| formula | case | functional | remark | result |
|---|---|---|---|---|
| α-quartz silicon dioxide | As replacing Si neighboring a H interstitial defect (As_Si–H_i), M_tot = 1 μ_B at q = +1, M_tot = 0 μ_B at q = 0, metastable state at q = +1 | DD-r²SCAN | it has rearranged away from the named sites; one charge is never the lowest (negative U); one vibration describes it poorly; such values missed their lab check | Huang Rhys factor (charge +1, from the geometry of charge 0) 10; effective phonon energy (charge +1, along the +1/0 configuration coordinate) 166 meV; Huang Rhys factor (charge 0, from the geometry of charge +1) 12; effective phonon energy (charge 0, along the +1/0 configuration coordinate) 164 meV; emission width at 0 K (electron capture at charge +1) 0.51 eV; emission width at 0 K (hole capture at charge 0) 0.50 eV |
| monoclinic hafnium dioxide | H interstitial defect neighboring a H interstitial defect (H_i–H_i), M_tot = 1 μ_B at q = +1, M_tot = 0 μ_B at q = 0, metastable state at q = +1 | DD-r²SCAN | one charge is never the lowest (negative U); one vibration describes it poorly; from an extrapolated curve; such values missed their lab check | Huang Rhys factor (charge +1, from the geometry of charge 0) 24 |